ωB97X-D3(BJ) predicts that gaseous SnMe2(iPr) (name: isopropyldimethyltin) has a vibrational zero-point energy of 4.501 eV.
r2SCAN+rVV10 gives XeF2 on a β-Si3N4(0001) substrate with OH and NH areal densities of 6.0 and 6.0 nm⁻², respectively (molecular adsorption, coverage 0.67 nm⁻²) (remark: the surface is metastable, as it has a lower form; at best metastable, as a reacted form is lower in r2SCAN+rVV10) a net Bader charge of the adsorbate of 0.00 e and a ΔE_vac on adsorption of -0.11 eV.
scalar-relativistic Hartree-Fock gives an isolated pair of neutral Mn and Au atoms (lowest electronic state found, spin-unrestricted) (remark: unlike r2SCAN's) a N↑ − N↓ at 0.4 Å separation of 2, a N↑ − N↓ at 0.45 Å separation of 2, a N↑ − N↓ at 1.3 Å separation of 6, a N↑ − N↓ at 1.4 Å separation of 6 and a N↑ − N↓ at 1.5 Å separation of 6.
HSE gives C on O's site in MgO (Fm-3m) (charge +2, spin 1, about C2v symmetry, nucleus: Mg with 5 O at 1.90 to 2.16 Å and 1 C at 2.10 Å, 2.1 Å from the atom with the most spin, mean of 2 alike) (remark: this charge is never the stable one; the isotropic part lacks core polarization) a ²⁵Mg HFC principal component Aii (smallest in magnitude) of -0.63 MHz, a magnesium-25 hyperfine interaction along the principal axis of second-strongest coupling of 1.69 MHz and a largest-magnitude principal value of the ²⁵Mg hyperfine tensor of 1.94 MHz.
ωB97M-V//r2SCAN+rVV10 predicts that the reaction O-H* + MoO2Cl2 → O-MoO2Cl* + HCl at a full inhibitor layer of butanoic acid (bound by nPrCOOH + OH* → C4H7O2* + H2O; 3.4 per nm²) on non-crystalline SiO2 with 4.1 surface OH groups per square nanometer (slab cell with a surface area of 1.45 nm²) (remark: not checked against measurements; an unconfirmed saddle; one patch of a glass that a learned potential made; the slab has a lower form) has an apparent barrier (transition state vs. separated reactants) of 0.76 eV and a surface reaction barrier starting from the adsorbed state of 1.62 eV.
HSE06 (relaxed in HSE06) predicts that low-density amorphous InGaZnO4 (5.53 g/cm³) containing one interstitial H2 molecule (Fermi level at the bottom of the conduction band, with H2 gas as the reference state) (remark: a learned potential made the glass; not checked against measurements) has a site-to-site standard deviation of the formation energy E_f of undissociated H2 beside voids (charge 0) of 0.06 eV.
transition-state theory on r2SCAN+rVV10 gives the reaction MoCl5 → MoCl4* + Cl* at a full inhibitor layer of imidazole (bound by imidazole → C3H3N2* + ½ H2; 5.9 per nm²), less one molecule per cell, on Mo (110), bare (surface cell area 1.54 nm², p = 10 Pa) (remark: not checked against measurements; each molecule is taken to wait as the bound ion; the adsorbed precursor is ionized, so this holds only at about one per cell; with estimated vibrations) a log10 of forward reaction events per site per second at 400 °C, disregarding the reverse reaction of 4.1.
r²SCAN predicts that polar orthorhombic (Pca21) Hf0.5Zr0.5O2 with Y on 12.5% of the cation sites and Nb on 12.5% of the cation sites (stress-free, one quasi-random Hf12Zr12Y4Nb4O64 cell) has a one third of the trace of the static dielectric tensor at fixed strain of 26.6, an εa at fixed strain (static, long axis) of 22.2, an εb at fixed strain (static) of 28.9 and a clamped static relative permittivity along the polar axis c of 28.7.
B3LYP-D4/C-PCM with no outer waters gives aqueous [Zr(C2O4)(OH)2(H2O)3] (pentagonal bipyramidal, singlet, ligand bound by 2 carboxyl O; ligand, in any protonation state: oxalate) a harmonic wavenumber of the highest-frequency mode of 3830 cm-1.
harmonic transition-state theory on optB88-vdW//rev-vdW-DF2 gives splitting of chemisorbed HCHO into adsorbed HCO and a hydrogen adatom on Si-terminated MoSi2(112) with the tetragonal structure (remark: the same calculation in rev-vdW-DF2 missed its lab check on barriers) a base-10 logarithm of the forward reaction rate constant in s⁻¹ at 200 °C of 1.5, a base-10 logarithm of the forward reaction rate constant in s⁻¹ at 300 °C of 3.5, a base-10 logarithm of the forward reaction rate constant in s⁻¹ at 400 °C of 4.9, a log10 of the backward rate constant in site⁻¹ s⁻¹ at 300 °C and unit coverages of 4.8 and a log10 γ at 300 °C, γ = reaction probability per gas-surface collision of 0.0.
HSE06 ΔSCF on r2SCAN geometries predicts that an O atom (neighbours Ga at 1.81 Å (which has 4 O), In at 2.12 Å (5 O), In at 2.16 Å (5 O); 3.39 Å from the defect) at an O vacancy (charge 0; the missing O was bonded to 4 In; nearest metals In at 1.9 Å, In at 2.1 Å, In at 2.3 Å, In at 3.0 Å and Ga at 3.2 Å) in a-InGaO (In:Ga = 3:1) (remark: not checked against measurements; a learned potential made the glass; it may ionize in a larger cell) has an oxygen 1s core-level binding energy minus its mean value in the film without defects of -0.34 eV.
ωB97M-V//ωB97X-D3(BJ) gives gaseous ZnMeF (name: fluoro(methyl)zinc) an ionization energy without geometry relaxation of 11.42 eV.
PBEsol + non-self-consistent spin-orbit coupling on rescaled r2SCAN geometries predicts that a freestanding (110) thin film (t = 1.48 nm) of IrAl (No. 221) (7-layer slab) has a N(EF) of 0.267 states/(eV atom).
HSE06 on r2SCAN geometries predicts that an O atom (bonded to 1 In, 1 Ga and 1 Zn at 1.88 to 2.12 Å) in a-In–Ga–Zn–O with cation ratio In:Ga:Zn = 1:1:4 (quenched, defect-free, sample ID 4) (remark: such values missed their lab check; a learned potential made the glass) has a ¹⁷O C_Q of -4.17 MHz.
optB88-vdW//rev-vdW-DF2 predicts that the reaction H2* → 2 H* on Ir(111) precovered with 15.5 Zn per nm² (1.03 nm² cell) (remark: not checked against measurements) has an energy change of the surface reaction, each species adsorbed on its own of 0.93 eV.
rev-vdW-DF2 predicts that the ring-opening step cyclo[CH(O)CHCHCHCH]* -> CHCHCHCHCHO* on the Ni(111) surface has a breaking C–C bond length in the transition state of 1.99 Å, an abs(ν_imag) at the TS, rigid slab of 277 cm-1, a net QTAIM charge on the adsorbate in the transition state of -0.94 e and a zero-point energy correction to the forward activation energy of -0.11 eV.
PBE0-D3(BJ)//ωB97X-D3(BJ) predicts that the gas-phase dissociation Ru(MeCp)H → Ru(MeCp) + H (remark: not checked against measurements) has a bond dissociation energy (BDE) at 0 K of 3.11 eV.
transition-state theory on r2SCAN+rVV10 gives the reaction [C5H7O2]* + Mo(NtBu)2(NMe2)2 → NMe2* + [C5H7O2]Mo(NtBu)2(NMe2)* (Mo(NtBu)2(NMe2)2 = bis(tert-butylimido)bis(dimethylamido)molybdenum) at a full inhibitor layer of acetylacetone (enol) (bound by Hacac → C5H7O2* + ½ H2; 2.7 per nm²), less one molecule per cell, on W (110), bare (surface cell area 1.48 nm², p = 10 Pa) (remark: not checked against measurements; from a constrained structure, not a true saddle; with estimated vibrations) a base-10 logarithm of the Arrhenius A factor for reaction from the adsorbed precursor state in s⁻¹ at 250 °C of 13.1 and a log10 of the rate constant from the adsorbed state in s⁻¹ at 250 °C of -9.4.
DD-r2SCAN predicts that Rh_In in c-In2O3 (ground-state structure at each charge state q) (remark: the supercell may bias an open shell's anisotropy; not checked against measurements) has a lower bound over defect orientations of the formation energy change per unit tensile biaxial strain in the (001) plane, charge +1, Fermi level at VBM of 66 meV/%, a biaxial strain coefficient of the defect formation energy ((001) plane, tensile positive), highest value over all orientations, charge state +1, Fermi energy at the valence-band edge of 87 meV/%, a rate of change of the formation energy with uniaxial-stress tensile strain along [110], q = +1, Fermi energy at the valence band edge, lowest value over orientations of 16 meV/% and a strain coefficient of the formation energy (tension positive) for uniaxial loading along [110] with free lateral relaxation, most positive over orientations, charge +1, Fermi level at EV of 41 meV/%.
PBEsol ΔSCF on r2SCAN geometries predicts that Bi_Hf in monoclinic HfO2 (charge -1, atom: Bi with 7 O at 2.17 to 2.49 Å, part of the defect) (remark: such values missed their lab check, which had only other elements; the frozen core may make Bi's shifts too large; less sure, as charge may have moved towards the hole) has a Bi 4f XPS chemical shift vs. Bi on the Hf site (q = +1) of -1.37 eV.
r²SCAN gives a stack of orthorhombic Hf0.5Zr0.5O2 between TiN(111) electrodes (interface #1) (remark: one small model of the interface) an areal number density of Ti-O interface bonds (electrode to oxide) of 22.6 per nm², a d_avg(Ti-O) across the electrode/oxide interface of 2.17 Å, an areal number density of Ti-Zr interface bonds (electrode to oxide) of 5.0 per nm² and a d_avg(Ti-Zr) across the electrode/oxide interface of 3.30 Å.
HSE06 ΔSCF on r2SCAN geometries gives a nearest-neighbor B_Si–Se_Si pair in diamond cubic Si (charge +1, atom: Si with 3 Si at 2.35 to 2.36 Å and 1 Se at 2.50 Å, 2.5 Å from the defect) (remark: such values missed their lab check; one k-point can split like atoms by about 0.3 eV; the frozen core may make Si's shifts 10 to 20% too large) a binding-energy shift of the Si 2p photoemission peak from its position in the defect-free material of 1.23 eV.
ωB97M-V//r2SCAN+rVV10 predicts that the reaction O-H* + AlEt3 → O-AlEt2* + C2H6 (first ligand exchange) on monoclinic ZrO2(001) ALD starting surface with 7.5 bridging hydroxyls (OH) per nm² (lateral cell area of 1.07 nm²) (remark: r2SCAN+rVV10 missed its lab check on barriers) has a barrier height referenced to the adsorbed state of 0.48 eV, an apparent activation energy (TS relative to the separated reactants) of -1.51 eV, a reverse activation energy from the adsorbed products of 1.31 eV and an overall barrier height, largest energy difference between any state and a later, higher one, counting desorption of 0.48 eV.
ωB97M(2)//ωB97M-V gives the gas-phase reaction In(iPr-fmd)3 + H2O → In(OH)(iPr-fmd)2 + HiPr-fmd (iPr-fmd: N,N'-diisopropylformamidinato) (remark: not checked against measurements; the saddle lies below the separated products; the reactants first form a complex; the barrier from the reactants' complex may be much higher) a Δ‡H (one step, 298 K, from separated reactants) of -31.5 kJ mol⁻¹.
PBEsol on r2SCAN geometries gives an extra Rh atom in amorphous SiO2 (mean over cells' lowest sites) (remark: not checked against measurements; a learned potential made the glass; this method may prefer other sites; inside a band) a (3+/2+) defect level above the top of the valence band of -0.96 eV.
r2SCAN ΔSCF on r2SCAN+rVV10 geometries predicts that an Al atom (bonded to 2 C and Cl) of gaseous chlorodimethylaluminium (AlMe2Cl) (isolated molecule) (remark: its lab check passed, but lacked some of these elements; its calibration, in a metal, may not carry over) has an Al 2p3/2 ionization potential (IP, relative to vacuum, aligned to one experimental line) of 80.45 eV.
PBE0-D3(BJ)//ωB97X-D3(BJ) predicts that the gas-phase dissociation NbO(OMe)2 → NbO(OMe) + OCH3 (remark: not checked against measurements) has a bond dissociation energy (BDE) at 0 K of 4.69 eV.
r²SCAN predicts that an H atom (neighbours In at 1.75 Å (which has 4 O); nearest O at 2.44 and 2.63 Å) at interstitial H (charge -1; as H on metal; nearest metals In at 1.8 Å, In at 2.5 Å, In at 2.9 Å, In at 3.2 Å and Zn at 3.3 Å) in a-In–Ga–Zn–O with cation ratio In:Ga:Zn = 2:1:3 (remark: such values missed their lab check, which had only other elements; a learned potential made the glass; usually not the lowest form at this charge) has a ²H C_Q of 0.057 MHz and an asymmetry parameter η of the electric field gradient tensor of 0.05.
ωB97X-D3(BJ) gives the transition state of the gas-phase protolysis Cu(acac)2 + HCOOH → Cu(HCOO)(acac) + Hacac (doublet path; Hacac: acetylacetone (enol), acac: acetylacetonate) a magnitude of the imaginary wavenumber of 41 cm-1, a total Hirshfeld charge of the reactant 1 fragment of 0.28 e and an integrated spin density on the atoms of reactant 1 of 0.91.
ωB97M-V//r2SCAN+rVV10 predicts that the reaction Zn* + CO(g) → Zn(CO)* at a top Zn atom (originally bonded to 5 F) on ZnF2(110) (1.65 nm² cell) (remark: not checked against measurements) has a ligand-uptake reaction energy of -0.56 eV.
r2SCAN+rVV10 gives Pt adatom on a free-standing 1T-PtSe2 monolayer with a nearest-neighbour Se divacancy across the layer, one vacancy in the top and one in the bottom face (at the saddle point for penetration through the sheet) an atom–sheet distance, measured from the sheet's mid-plane of 0.90 Å, a QB(Pt) of -0.14 e, a nearest-neighbor Pt-Pt distance of 2.45 Å, a shortest Pt–Se distance d_min of 2.57 Å and a deformation energy of the sheet of 1.03 eV.
LAK on r2SCAN geometries gives an O atom (bonded to 3 Ga at 1.84 to 1.98 Å) in a-In–Ga–Zn–O with cation ratio In:Ga:Zn = 2:2:1 (quenched, defect-free, sample ID 7) (remark: such values missed their lab check; a learned potential made the glass) a ¹⁷O C_Q of 4.46 MHz.